Calculated properties

According to LAK ΔSCF on r²SCAN geometries, amorphous In-Ga-Zn-O (In:Ga:Zn = 3:1:2) (pristine structure from quench run 7) (remark: such values missed their lab check; a learned potential made the glass) has an offset of the average oxygen 1s minus indium 3d binding-energy difference from the crystalline In2O3 value of -0.01 eV, a Δ(ΔBE) vs. crystalline β-Ga2O3 (mean O 1s BE minus mean Ga 2p BE) of -0.43 eV and an offset of the average oxygen 1s minus zinc 2p binding-energy difference from the crystalline ZnO value of -0.45 eV.

At the HSE06 ΔSCF on r²SCAN geometries level, amorphous In-Ga-Zn-O (In:Ga:Zn = 2:2:1) (pristine structure from quench run 5) (remark: such values missed their lab check; a learned potential made the glass) shows an offset of the average oxygen 1s minus indium 3d binding-energy difference from the crystalline In2O3 value of -0.02 eV, a Δ(ΔBE) vs. crystalline β-Ga2O3 (mean O 1s BE minus mean Ga 2p BE) of -0.29 eV and an offset of the average oxygen 1s minus zinc 2p binding-energy difference from the crystalline ZnO value of -0.42 eV.

At the r²SCAN ΔSCF level, a-InGaZnO4 at a low density of 5.53 g/cm³ (pristine structure from quench run 1) (remark: such values missed their lab check; a learned potential made the glass) shows an offset of the average oxygen 1s minus indium 3d binding-energy difference from the crystalline In2O3 value of 0.02 eV, a Δ(ΔBE) vs. crystalline β-Ga2O3 (mean O 1s BE minus mean Ga 2p BE) of -0.39 eV and an offset of the average oxygen 1s minus zinc 2p binding-energy difference from the crystalline ZnO value of -0.45 eV.

According to r²SCAN ΔSCF, the amorphous oxide of In and Ga in the atomic ratio 3:1 (pristine structure from quench run 1) (remark: such values missed their lab check; a learned potential made the glass) has an offset of the average oxygen 1s minus indium 3d binding-energy difference from the crystalline In2O3 value of 0.00 eV and a Δ(ΔBE) vs. crystalline β-Ga2O3 (mean O 1s BE minus mean Ga 2p BE) of -0.46 eV.

According to r²SCAN ΔSCF, amorphous In-Ga-Zn-O (In:Ga:Zn = 1:3:6) (pristine structure from quench run 3) (remark: such values missed their lab check; a learned potential made the glass) has an offset of the average oxygen 1s minus indium 3d binding-energy difference from the crystalline In2O3 value of 0.26 eV, a Δ(ΔBE) vs. crystalline β-Ga2O3 (mean O 1s BE minus mean Ga 2p BE) of -0.25 eV and an offset of the average oxygen 1s minus zinc 2p binding-energy difference from the crystalline ZnO value of -0.24 eV.

According to LAK ΔSCF on r²SCAN geometries, amorphous In-Ga-Zn-O (In:Ga:Zn = 1:4:1) (pristine structure from quench run 1) (remark: such values missed their lab check; a learned potential made the glass) has an offset of the average oxygen 1s minus indium 3d binding-energy difference from the crystalline In2O3 value of 0.29 eV, a Δ(ΔBE) vs. crystalline β-Ga2O3 (mean O 1s BE minus mean Ga 2p BE) of -0.10 eV and an offset of the average oxygen 1s minus zinc 2p binding-energy difference from the crystalline ZnO value of -0.35 eV.

At the HSE06 ΔSCF on r²SCAN geometries level, amorphous In-Ga-Zn-O (In:Ga:Zn = 3:2:1) (pristine structure from quench run 1) (remark: such values missed their lab check; a learned potential made the glass) shows an offset of the average oxygen 1s minus indium 3d binding-energy difference from the crystalline In2O3 value of 0.07 eV, a Δ(ΔBE) vs. crystalline β-Ga2O3 (mean O 1s BE minus mean Ga 2p BE) of -0.41 eV and an offset of the average oxygen 1s minus zinc 2p binding-energy difference from the crystalline ZnO value of -0.32 eV.

At the HSE06 ΔSCF on r²SCAN geometries level, the amorphous oxide of In and Ga in the atomic ratio 1:1 (pristine structure from quench run 2) (remark: such values missed their lab check; a learned potential made the glass) shows an offset of the average oxygen 1s minus indium 3d binding-energy difference from the crystalline In2O3 value of 0.04 eV and a Δ(ΔBE) vs. crystalline β-Ga2O3 (mean O 1s BE minus mean Ga 2p BE) of -0.34 eV.

According to HSE06 ΔSCF on r²SCAN geometries, amorphous In-Ga-Zn oxide (In:Ga:Zn = 1:1:2) (defect-free) (remark: such values missed their lab check; a learned potential made the glass) has a change in the mean binding-energy difference O 1s less In 3d (relative to crystalline In2O3, highest of 6 quenched samples) of 0.19 eV, a 1-standard-deviation spread of the change in the mean oxygen 1s minus indium 3d binding energy difference over 6 quenched samples of 0.05 eV, a change in the mean binding-energy difference O 1s less Zn 2p (relative to crystalline ZnO, mean over 6 quenched samples) of -0.32 eV, a change in the mean binding-energy difference O 1s less Zn 2p (relative to crystalline ZnO, lowest of 6 quenched samples) of -0.36 eV, a change in the mean binding-energy difference O 1s less Zn 2p (relative to crystalline ZnO, highest of 6 quenched samples) of -0.28 eV and a 1-standard-deviation spread of the change in the mean oxygen 1s minus zinc 2p binding energy difference over 6 quenched samples of 0.03 eV.

At the r²SCAN ΔSCF level, amorphous In-Ga-Zn-O (In:Ga:Zn = 4:1:1) (pristine structure from quench run 2) (remark: such values missed their lab check; a learned potential made the glass) shows an offset of the average oxygen 1s minus indium 3d binding-energy difference from the crystalline In2O3 value of 0.13 eV, a Δ(ΔBE) vs. crystalline β-Ga2O3 (mean O 1s BE minus mean Ga 2p BE) of -0.32 eV and an offset of the average oxygen 1s minus zinc 2p binding-energy difference from the crystalline ZnO value of -0.48 eV.

According to HSE06 ΔSCF on r²SCAN geometries, amorphous In2O3 (defect-free, quenched sample 4) (remark: such values missed their lab check; a learned potential made the glass) has an offset of the average oxygen 1s minus indium 3d binding-energy difference from the crystalline In2O3 value of -0.10 eV.

At the HSE06 ΔSCF on r²SCAN geometries level, amorphous In-Ga-Zn oxide (In:Ga:Zn = 2:1:2) (defect-free, quenched sample 1) (remark: such values missed their lab check; a learned potential made the glass) shows an offset of the average oxygen 1s minus indium 3d binding-energy difference from the crystalline In2O3 value of 0.09 eV, a Δ(ΔBE) vs. crystalline β-Ga2O3 (mean O 1s BE minus mean Ga 2p BE) of -0.32 eV and an offset of the average oxygen 1s minus zinc 2p binding-energy difference from the crystalline ZnO value of -0.42 eV.